Computed values

Within WC, Mo7CrN8 in P3m1 (+3.6% biaxial strain in the (0001) plane, other dimensions held) (remark: doubtful: the average over energy may be far from the value at the Fermi level itself, and can even change the other way) is found to have a DOS near E_F (about ±0.4 eV) of 0.442 states/eV per atom.

NbW3S7Se in P3m1 (+1.6% uniaxial strain along [11-20], other dimensions held) was studied in optB88-vdW, where its DOS near E_F (about ±0.4 eV) equals 0.204 states/eV per atom.

Cs2LaTa2O8 in P4/mmm (+1.6% uniaxial strain along [100]) was studied in r²SCAN (remark: doubtful: the average over energy may be far from the value at the Fermi level itself, and can even change the other way), where its DOS near E_F (about ±0.4 eV) equals 0.381 states/eV per atom.

Within PBE, WMo2ReS8 in P3m1 (+0.5% biaxial strain in the (0001) plane) is found to have a DOS near E_F (about ±0.4 eV) of 0.256 states/eV per atom, a spin polarisation of the electronic states near the Fermi level of 15.70 % and a maximum site-projected spin moment of 0.342 Bohr magnetons.

Within r2SCAN+D3(BJ), AlBAs2 in Amm2 is found to have a DOS near E_F (about ±0.4 eV) of 0.082 states/eV per atom.

Zr2TiN3 in P2_1/m was studied in r2SCAN+rVV10, where its DOS near E_F (about ±0.4 eV) equals 0.352 states/eV per atom.

Within PBE, neodymium iridate pyrochlore (+3% biaxial strain in the (001) plane) (remark: doubtful: the average over energy may be far from the value at the Fermi level itself, and can even change the other way) is found to have a DOS near E_F (about ±0.4 eV) of 0.926 states/eV per atom and a spin polarisation of the electronic states near the Fermi level of 52.72 %.

Within LDA, Mo3VS2Te6 in Pmm2 (+3% biaxial strain in the (010) plane, other dimensions held) is found to have a DOS near E_F (about ±0.4 eV) of 0.381 states/eV per atom, an energy difference ΔE with respect to the unstrained lattice of 21.89 meV per atom and an avg. in-plane stress (+ = tension) of 4.887 GPa.

Hf5Nb3N8 in P2/m (-1.5% uniaxial strain along [100]) was studied in PBE, where its DOS near E_F (about ±0.4 eV) equals 0.324 states/eV per atom, its energy difference ΔE with respect to the unstrained lattice equals 2.749 meV per atom and its uniaxial stress σ (positive in tension) equals -5.031 GPa.

Fe2Co6NiSi3 in I4/mmm (+1% uniaxial strain along [100]) was studied in vdW-DF-cx, where its DOS near E_F (about ±0.4 eV) equals 0.928 states/eV per atom, its spin polarisation of the electronic states near the Fermi level equals -45.35 % and its maximum site-projected spin moment equals 2.755 Bohr magnetons.

Nb7MoN8 in Pmm2 (+0.8% biaxial strain in the (010) plane) was studied in r²SCAN, where its DOS near E_F (about ±0.4 eV) equals 0.194 states/eV per atom, its energy difference ΔE with respect to the unstrained lattice equals 2.995 meV per atom and its avg. in-plane stress (+ = tension) equals 5.795 GPa.

Within PBEsol, InAu3O2 in Pmma is found to have a DOS near E_F (about ±0.4 eV) of 0.210 states/eV per atom.

TiV4Si3 in I4/mcm (-1.5% biaxial strain in the (001) plane) was studied in r²SCAN (remark: doubtful: the average over energy may be far from the value at the Fermi level itself, and can even change the other way), where its DOS near E_F (about ±0.4 eV) equals 0.781 states/eV per atom.

Within SCAN, PdNi5Al6 in C2/m (+0.75% biaxial strain in the (010) plane) is found to have a DOS near E_F (about ±0.4 eV) of 0.398 states/eV per atom.

Within r²SCAN, MnS2 in Pa-3 (remark: doubtful: the average over energy may be far from the value at the Fermi level itself, and can even change the other way) is found to have a DOS near E_F (about ±0.4 eV) of 0.185 states/eV per atom.

cubic palladium diselenide (+1.6% biaxial strain in the (111) plane, other dimensions held) was studied in PBE, where its DOS near E_F (about ±0.4 eV) equals 0.578 states/eV per atom, its energy difference ΔE with respect to the unstrained lattice equals 5.163 meV per atom and its avg. in-plane stress (+ = tension) equals 2.702 GPa.